Calculated properties

According to HSE06, oxygen vacancy with 2 incorporated hydrogen atoms near the interface of amorphous SiO$_2$ on amorphous InGaZnO$_4$ (z = 3.1 Å into amorphous InGaZnO$_4$, with z = 0 at interface 2) (remark: one site in one model; shallow levels aren't counted; the passivant doesn't stay bonded at the defect) has a stable charge with the Fermi level at the VBM of amorphous InGaZnO4 of 4 e and a stable charge with the Fermi level at the CBM of amorphous InGaZnO4 of 2 e.